Simulation summary

PBE run on tin dioxide (C2221, no. 20), constrained to the TiO2 lattice finished: mean distance to the nearest neighbour = 1.952 Å, mean distance from the Sn site to its 4 nearest neighbours = 1.960 Å
PBE run on niobium arsenide (I41md, no. 109), constrained to the NbP lattice finished: mean distance to the nearest neighbour = 2.545 Å, mean distance from the As site to its 6 nearest neighbours = 2.546 Å
PBE run on NaLaPb2O6 (I-42m, no. 121), constrained to the NaLaSn2O6 lattice finished: mean distance to the nearest neighbour = 2.167 Å, mean distance from the Pb site to its 6 nearest neighbours = 2.102 Å
rev-vdW-DF2 run on GaBS2 (P-6m2), +2.4% biaxial strain in the (0001) plane, other dimensions held finished: mean distance to the nearest neighbour = 2.100 Å, shortest distance from S to its first shell of neighbours = 2.107 Å, longest distance from S to its first shell of neighbours = 2.286 Å
PBEsol run on CuWO3 (Pm-3m, no. 221), constrained to the LiWO3 lattice finished: mean distance to the nearest neighbour = 2.093 Å, mean distance from the Cu site to its 12 nearest neighbours = 2.734 Å
r2SCAN+D3(BJ) run on WZrS3Se (P3m1), +2.4% biaxial strain in the (0001) plane, other dimensions held finished: mean distance to the nearest neighbour = 2.533 Å, shortest distance from Se to its first shell of neighbours = 2.582 Å, longest distance from Se to its first shell of neighbours = 2.582 Å
PBE run on SnSiO4 (Cc, no. 9), shear strain of +3.6% between the [010] and [001] directions finished: mean distance to the nearest neighbour = 1.685 Å, shortest distance from Si to its first shell of neighbours = 1.618 Å, longest distance from Si to its first shell of neighbours = 1.650 Å
PBEsol run on FeCoNi2 (Pmma, no. 51), (001) plane strained biaxially by +1.6%, remaining dimensions unchanged finished: mean distance to the nearest neighbour = 2.462 Å, shortest distance from Co to its first shell of neighbours = 2.468 Å, longest distance from Co to its first shell of neighbours = 2.499 Å
PBEsol run on Pb4SnS5 (I4/mmm, no. 139), constrained to the Pb4SnSe5 lattice finished: mean distance to the nearest neighbour = 2.964 Å, mean distance from the S site to its 6 nearest neighbours = 3.033 Å
r2SCAN run on Ba3HfZr2O9 (P4/mmm, no. 123), constrained to the Ba3HfTi2O9 lattice finished: mean distance to the nearest neighbour = 2.196 Å, mean distance from the Zr site to its 6 nearest neighbours = 2.033 Å
PBE run on Tl2Pb2CuO6 (I4/mmm), on the lattice of Tl2Ba2CuO6 finished: mean distance to the nearest neighbour = 2.137 Å, mean distance from the Pb site to its 13 nearest neighbours = 2.981 Å
PBEsol run on VTaSi4 (Amm2), on the lattice of TiTaSi4 finished: mean distance to the nearest neighbour = 2.509 Å, mean distance from the V site to its 10 nearest neighbours = 2.608 Å
LDA run on Pt2NiZn (C2/m, no. 12), constrained to the Pt2NiCd lattice finished: mean distance to the nearest neighbour = 2.699 Å, mean distance from the Zn site to its 12 nearest neighbours = 2.739 Å
PBE run on Sc2Ge2O7 (C2/c), on the lattice of Ga2Ge2O7 finished: mean distance to the nearest neighbour = 1.783 Å, mean distance from the Sc site to its 5 nearest neighbours = 2.029 Å
PBE run on Ga2S2Se (Imm2, no. 44), (100) plane strained biaxially by +2.4%, remaining dimensions unchanged finished: mean distance to the nearest neighbour = 2.375 Å, shortest distance from Ga to its first shell of neighbours = 2.374 Å, longest distance from Ga to its first shell of neighbours = 2.386 Å
PBE run on fcc nickel, (001) plane strained biaxially by +1.5%, remaining dimensions unchanged finished: mean distance to the nearest neighbour = 2.507 Å, shortest distance from Ni to its first shell of neighbours = 2.507 Å, longest distance from Ni to its first shell of neighbours = 2.525 Å
PBEsol run on HfTiSi2 (Pmc21, no. 26), +2.4% strain along the [100] axis, no transverse cell relaxation finished: mean distance to the nearest neighbour = 2.547 Å, shortest distance from Hf to its first shell of neighbours = 2.624 Å, longest distance from Hf to its first shell of neighbours = 2.837 Å
PBE run on titanium aluminide (P4/mmm, no. 123), constrained to the MnAl lattice finished: mean distance to the nearest neighbour = 2.615 Å, mean distance from the Ti site to its 12 nearest neighbours = 2.659 Å
r2SCAN run on Ge2Si (P3m1, no. 156), +2% strain along the [11-20] axis, no transverse cell relaxation finished: mean distance to the nearest neighbour = 2.420 Å, shortest distance from Si to its first shell of neighbours = 2.399 Å, longest distance from Si to its first shell of neighbours = 2.433 Å
PBE run on NbNiGe2Si2 (F222, no. 22), constrained to the HfNiGe2Si2 lattice finished: mean distance to the nearest neighbour = 2.682 Å, mean distance from the Nb site to its 10 nearest neighbours = 2.764 Å
PBEsol run on BaSrFeH6 (F-43m, no. 216), constrained to the BaCaFeH6 lattice finished: mean distance to the nearest neighbour = 1.834 Å, mean distance from the Sr site to its 12 nearest neighbours = 2.642 Å
r2SCAN run on thallium carbonate (C2/m, no. 12), (010) plane strained biaxially by +4.5%, remaining dimensions unchanged finished: mean distance to the nearest neighbour = 1.789 Å, shortest distance from C to its first shell of neighbours = 1.297 Å, longest distance from C to its first shell of neighbours = 1.306 Å
LDA run on GeSb2S4, two-dimensional (2D) nanosheet finished: mean distance to the nearest neighbour = 2.614 Å, height between the outermost atoms = 9.711 Å, lattice constant a = 3.769 Å, mean distance from the S site to its first shell of neighbours = 2.721 Å
PBEsol run on BiSbTe3, two-dimensional (2D) nanosheet, -1.5% in-plane biaxial strain finished: mean distance to the nearest neighbour = 3.013 Å, height between the outermost atoms = 7.588 Å, shortest distance from Bi to its first shell of neighbours = 3.028 Å, longest distance from Bi to its first shell of neighbours = 3.195 Å
PBE+D3(BJ) run on W3MoS4Se4 (Cm, no. 8), shear strain of +1.5% between the [001] and [010] directions finished: mean distance to the nearest neighbour = 2.443 Å, shortest distance from Se to its first shell of neighbours = 2.519 Å, longest distance from Se to its first shell of neighbours = 2.539 Å
PBE run on MgCr4O8 (F-43m, no. 216), (001) plane strained biaxially by +1%, remaining dimensions unchanged finished: mean distance to the nearest neighbour = 1.957 Å, shortest distance from O to its first shell of neighbours = 1.932 Å, longest distance from O to its first shell of neighbours = 2.018 Å
PBE run on CrCoSeTe, sheet (remark: doubtful) finished: mean distance to the nearest neighbour = 2.430 Å, height between the outermost atoms = 3.055 Å, lattice constant a = 3.852 Å, lattice constant b = 3.936 Å, mean distance from the Cr site to its 8 nearest neighbours = 2.617 Å
PBE run on AlBN2 (P3m1), +1.5% shear strain between [1-100] and [11-20] finished: mean distance to the nearest neighbour = 1.643 Å, shortest distance from B to its first shell of neighbours = 1.523 Å, longest distance from B to its first shell of neighbours = 1.523 Å
PBEsol run on ZrSnN2Cl2, two-dimensional (2D) nanosheet, -1% in-plane biaxial strain finished: mean distance to the nearest neighbour = 2.291 Å, height between the outermost atoms = 6.479 Å, shortest distance from N to its first shell of neighbours = 2.072 Å, longest distance from N to its first shell of neighbours = 2.333 Å
PBE run on ZrMoPd6 (Pmm2), on the lattice of ZrMoNi6 finished: mean distance to the nearest neighbour = 2.556 Å, mean distance from the Pd site to its 12 nearest neighbours = 2.607 Å
r2SCAN run on Hg4CdSeTe4 (I-4, no. 82), constrained to the Hg4ZnSeTe4 lattice finished: mean distance to the nearest neighbour = 2.727 Å, mean distance from the Cd site to its 4 nearest neighbours = 2.793 Å
PBE run on GeSiO4 (C2, no. 5), (010) plane strained biaxially by +3%, remaining dimensions unchanged finished: mean distance to the nearest neighbour = 1.685 Å, shortest distance from O to its first shell of neighbours = 1.624 Å, longest distance from O to its first shell of neighbours = 1.775 Å